We ran PBEsol on HgZr₅ (space group P4/mmm, no. 123) and found that its bulk modulus K is 102 GPa.
We ran PBEsol on Hf3PtZn2 (space group P-3m1) and found that its bulk modulus K is 146 GPa.
We ran HSE06 on Co₄FeNi₃ (space group Im3̄m, no. 229) (remark: doubtful: the cell is unstable against strain in DFT) and found that its bulk modulus K is 154 GPa.
When Nb2TiCN2 (space group I4/mmm) is calculated with PBEsol, the bulk modulus K is 295 GPa.